DFT results

Q: What does GGA-PBEsol give for FeIr4In3 (space group P4/mmm, No. 123)?
A: The volume is 15.7 Å³/atom.

Task: estimate the HSE06 hybrid DFT result for AgAlSiTe4 (space group I-4, No. 82) (+2.4% [001] uniaxial strain).
Answer: volume 31.2 Å³/atom